Computed values

1. thermal ALD of Mo on Mo(321) from Mo(CO)6, then NH3, doses: 10 Pa for 2 s then 100 Pa for 10 s, with 5 s purges: a mean-field microkinetic model on optB88-vdW//rev-vdW-DF2 (worse than guessing on published processes) (remark: this model missed its lab check; every site acts as a step edge in the model; the model has no sink for the precursor's carbon, so any that stays limits growth; saturation is unsure, as dense layers rebuild the surface; unlimited, CVD-like growth from an endless supply of gas, with solid C favoured; the precursor alone deposits more if its residues can form a compound) net GPC (Mo, 300 °C) 220 atoms/nm²
2. thermal ALD of MoSi2 on Si-terminated tetragonal MoSi2(112) from MoCl4, then SiH3Cl, doses: 10 Pa for 2 s then 100 Pa for 10 s, with 5 s purges: a mean-field microkinetic model on RPBE//rev-vdW-DF2 (worse than guessing on published processes) (remark: this model missed its lab check; some by-products' volatility is assumed; saturation is unsure, as dense layers rebuild the surface; no growth of MoSi2; that may be false, as this functional puts deposition too far uphill; not yet steady) net GPC (Mo, 100 °C) 0.00 atoms/nm², net GPC (Si, 100 °C) 0.00 atoms/nm², net GPC (Mo, 200 °C) 0.00 atoms/nm², net GPC (Si, 200 °C) 0.00 atoms/nm²
3. thermal ALD of Mo₃Si on Si-terminated Mo₃Si(110) using MoO₂Br₂, SiCl₄ and H₂ in sequence, doses: 10 Pa for 2 s then 100 Pa for 10 s then 100 Pa for 10 s, with 5 s purges: a mean-field microkinetic model on rev-vdW-DF2 (worse than guessing on published processes) (remark: this model missed its lab check; saturation is unsure, as dense layers rebuild the surface; by-products leave only because the model's crowding weakens their binding; self-limited growth, with solid SiO2 favoured; the amount may depend on the film's assumed reach) net GPC (Mo, 300 °C) 1.0 atoms/nm², net GPC (Si, 300 °C) 0.49 atoms/nm²